Relaxed structures from a DFT study of interstitial H in amorphous In-Sc oxide (In:Sc = 5:1)

They can include metastable forms and reference structures, such as a clean host or a free molecule. Learned potentials proposed many of the starting structures, and made any amorphous part.

A periodic cell (HIn50O90Sc10, charge -1), relaxed in r2SCAN:
151
Lattice="12.5351 0 0 0 12.5351 0 0 0 12.5351" pbc="T T T"
Sc 11.144 10.632 0.064
In 5.423 11.97 0.103
In 9.054 1.347 0.194
Sc 10.383 7.482 0.345
O 9.436 11.821 0.299
O 6.988 0.823 0.355
O 8.406 3.522 0.415
In 1.02 4.548 0.393
O 5.724 4.557 0.388
O 1.544 1.057 0.536
Sc 7.518 5.545 0.516
O 1.962 8.959 0.571
In 4.128 9.246 0.59
In 5.947 2.541 0.713
In 1.67 11.417 0.736
O 4.299 1.195 0.811
O 2.959 3.598 0.83
O 7.339 7.504 0.947
In 3.974 5.608 1.052
O 9.555 5.665 1.238
O 9.987 9.336 1.409
O 11.877 4.017 1.54
O 12.238 11.376 1.546
In 8.224 10.535 1.605
O 1.878 5.934 1.735
O 4.352 7.59 1.829
O 5.008 10.787 1.836
O 11.714 7.373 2.034
In 2.699 1.847 2.103
O 9.506 1.722 2.211
In 1.244 7.925 2.215
Sc 8.534 3.52 2.508
O 7.309 5.148 2.603
O 6.621 2.635 2.736
O 2.218 11.047 2.743
In 10.941 5.709 3.005
In 7.703 7.21 3.059
O 7.986 11.986 3.158
O 4.169 5.232 3.299
Sc 10.588 8.837 3.325
O 8.057 9.26 3.322
Sc 9.924 0.229 3.453
O 1.675 3.039 3.525
In 12.073 2.998 3.503
In 0.272 11.328 3.533
O 0.181 9.175 3.573
O 10.113 3.895 3.733
In 4.054 11.382 3.708
O 3.303 0.862 3.794
In 2.109 5.199 3.827
O 11.945 0.891 3.866
O 9.608 7.062 3.931
O 10.604 10.875 3.921
In 4.454 7.445 3.975
O 2.256 7.392 4.052
In 7.165 1.262 4.158
H 4.676 1.903 4.195
In 5.938 4.445 4.198
O 0.051 5.194 4.248
O 6.362 6.665 4.559
O 5.109 9.508 4.551
In 7.072 10.516 4.625
O 4.83 2.582 4.885
O 5.895 12.335 4.89
O 9.133 1.179 5.057
O 7.61 3.32 5.155
In 2.734 2.342 5.305
In 0.709 8.22 5.325
O 11.03 8.516 5.561
O 0.259 11.361 5.646
O 11.855 2.938 5.763
In 9.709 3.484 5.804
O 2.26 4.37 5.926
O 3.567 11.316 5.853
In 12.242 0.94 6.046
In 10.665 10.52 6.04
O 8.502 11.029 6.059
O 4.271 7.214 6.167
O 5.433 4.655 6.332
O 10.613 5.289 6.373
Sc 0.058 4.886 6.468
In 9.672 7.107 6.536
In 4.265 9.358 6.591
O 7.844 8.176 6.736
O 2.035 9.188 6.714
O 1.714 1.138 6.751
In 6.297 6.706 6.805
O 0.538 6.806 6.766
In 5.051 0.033 6.888
In 1.851 11.322 7.047
O 10.759 12.444 7.017
In 8.668 0.508 7.056
In 6.931 3.468 7.229
In 3.682 5.29 7.297
O 7.934 5.398 7.311
O 5.974 10.762 7.475
O 6.67 1.328 7.625
O 9.181 2.539 7.652
In 8.014 9.969 7.868
O 10.255 9.72 8.018
In 1.332 8.04 8.314
In 3.183 1.55 8.431
O 0.104 4.555 8.55
O 4.827 8.669 8.462
O 2.566 6.389 8.734
O 0.572 10.96 8.653
O 3.498 11.252 8.661
O 3.3 3.635 8.77
O 5.31 5.951 8.767
O 9.79 6.873 8.78
O 8.691 11.867 8.767
In 11.106 11.624 8.978
O 6.95 3.611 9.376
In 8.246 5.49 9.378
O 11.628 1.066 9.481
Sc 5.286 10.331 9.463
In 10.002 2.323 9.645
O 12.275 7.701 9.592
In 11.386 5.736 9.669
In 1.81 4.67 9.796
O 7.316 9.616 9.826
In 6.558 1.524 9.864
In 4.095 7.39 9.93
In 10.401 8.677 9.873
O 2.288 8.867 10.089
O 2.265 0.872 10.195
O 9.822 4.306 10.216
In 2.076 11.12 10.204
In 5.441 4.66 10.535
O 5.999 12.105 10.478
O 8.494 1.218 10.631
O 10.287 10.668 10.645
In 8.224 11.431 10.827
O 5.055 2.563 11.028
O 7.133 6.1 11.037
O 1.214 3.183 11.243
In 0.174 1.246 11.293
O 5.082 8.771 11.276
O 3.938 5.846 11.39
O 1.249 5.924 11.37
In 0.968 7.952 11.444
O 9.139 8.04 11.386
O 0.4 11.58 11.495
Sc 7.168 8.356 11.592
In 3.092 2.084 11.735
O 11.21 5.897 11.771
O 10.866 2.25 11.877
O 11.739 8.77 12.025
O 3.422 11.106 12.016
O 7.092 10.356 12.425
Sc 10.394 4.222 12.459

A periodic cell (HIn50O90Sc10, charge -1), relaxed in HSE06:
151
Lattice="12.5351 0 0 0 12.5351 0 0 0 12.5351" pbc="T T T"
Sc 11.151 10.636 0.048
In 5.42 11.969 0.11
In 9.047 1.341 0.199
O 6.974 0.84 0.349
Sc 10.404 7.482 0.329
O 9.44 11.821 0.282
O 8.444 3.52 0.441
O 5.739 4.543 0.414
In 1.041 4.553 0.391
O 1.544 1.067 0.537
Sc 7.537 5.53 0.526
O 1.964 8.928 0.578
In 4.114 9.242 0.59
In 5.926 2.536 0.731
In 1.669 11.439 0.739
O 4.291 1.197 0.793
O 2.963 3.594 0.826
O 7.323 7.481 0.941
In 3.995 5.613 1.064
O 9.576 5.69 1.192
O 10.006 9.335 1.403
O 11.894 4.023 1.53
O 12.245 11.348 1.541
In 8.251 10.532 1.599
O 1.901 5.917 1.744
O 4.341 7.596 1.844
O 4.96 10.798 1.823
O 11.749 7.365 2.005
In 2.697 1.848 2.095
O 9.486 1.693 2.22
In 1.264 7.902 2.22
Sc 8.533 3.487 2.522
O 7.35 5.137 2.615
O 6.623 2.623 2.747
O 2.199 11.105 2.751
In 10.949 5.706 2.97
In 7.714 7.21 3.044
O 7.98 11.978 3.148
O 4.183 5.236 3.308
Sc 10.627 8.83 3.302
O 7.999 9.264 3.291
Sc 9.908 0.226 3.474
O 1.673 3.028 3.525
In 12.074 3.008 3.511
In 0.255 11.32 3.531
O 0.201 9.161 3.578
O 10.117 3.896 3.725
In 4.036 11.39 3.714
O 3.346 0.888 3.775
In 2.12 5.192 3.828
O 9.637 7.093 3.836
O 11.922 0.901 3.87
O 10.602 10.87 3.922
In 4.465 7.448 3.982
O 2.263 7.38 4.059
In 7.149 1.249 4.158
H 4.673 1.933 4.197
In 5.953 4.454 4.204
O 0.053 5.18 4.229
O 6.374 6.666 4.545
O 5.097 9.519 4.559
In 7.064 10.525 4.603
O 4.82 2.61 4.886
O 5.892 12.333 4.9
O 9.086 1.155 5.061
O 7.615 3.327 5.168
In 2.738 2.35 5.295
In 0.724 8.223 5.328
O 11.029 8.519 5.564
O 0.259 11.367 5.638
O 11.832 2.942 5.77
In 9.7 3.518 5.811
O 2.269 4.381 5.915
O 3.559 11.307 5.861
In 12.235 0.941 6.036
In 10.647 10.514 6.035
O 8.483 11.004 6.058
O 4.309 7.222 6.174
O 5.447 4.658 6.343
Sc 0.049 4.896 6.446
O 10.605 5.321 6.354
In 9.715 7.147 6.611
In 4.265 9.355 6.6
O 1.706 1.152 6.719
O 2.025 9.179 6.73
In 6.32 6.68 6.795
O 0.539 6.807 6.753
O 7.86 8.144 6.784
In 5.045 0.026 6.896
In 1.843 11.313 7.045
O 10.755 12.435 7
In 8.663 0.506 7.058
In 6.931 3.455 7.239
In 3.695 5.282 7.306
O 7.931 5.37 7.343
O 5.96 10.762 7.491
O 6.668 1.325 7.64
O 9.189 2.531 7.644
In 8.003 9.967 7.872
O 10.242 9.703 8.016
In 1.344 8.006 8.317
In 3.163 1.545 8.419
O 0.087 4.578 8.534
O 4.783 8.689 8.484
O 3.249 3.624 8.736
O 2.577 6.373 8.739
O 0.568 11.013 8.652
O 3.481 11.255 8.676
O 5.303 5.949 8.78
O 9.79 6.865 8.805
O 8.697 11.862 8.758
In 11.097 11.631 8.965
O 6.941 3.6 9.382
In 8.252 5.468 9.39
O 11.596 1.066 9.495
Sc 5.278 10.339 9.466
In 9.977 2.314 9.648
O 12.274 7.692 9.578
In 11.38 5.736 9.671
In 1.781 4.657 9.774
O 7.307 9.631 9.828
In 6.541 1.527 9.881
In 4.096 7.39 9.94
In 10.414 8.681 9.885
O 2.265 8.858 10.089
O 2.261 0.891 10.192
O 9.829 4.293 10.213
In 2.063 11.125 10.205
O 5.992 12.109 10.495
O 8.478 1.212 10.632
In 5.46 4.673 10.552
O 10.291 10.675 10.63
In 8.223 11.427 10.819
O 5.036 2.583 11.018
O 7.159 6.074 11.044
O 1.208 3.188 11.243
In 0.166 1.256 11.286
O 5.085 8.776 11.291
O 1.292 5.919 11.368
O 3.997 5.879 11.422
In 0.967 7.939 11.441
O 9.141 8.057 11.391
O 0.401 11.604 11.501
Sc 7.17 8.364 11.609
In 3.085 2.089 11.731
O 11.236 5.89 11.755
O 10.858 2.243 11.886
O 11.744 8.779 11.992
O 3.396 11.103 12.018
O 7.106 10.36 12.434
Sc 10.41 4.22 12.456
